Computed values

| Formula | Case | Theory | Remark | ⁷¹Ga QCC (C_Q) [MHz] |
|---|---|---|---|---|
| a-InGaZnO4 obtained at a quenching rate of 3 K ps⁻¹ | Ga atom (bonded to 4 O at 1.83 to 1.87 Å), defect-free, quenched sample 4 | HSE06 on r²SCAN geometries | such values missed their lab check; a learned potential made the glass | 8.0 |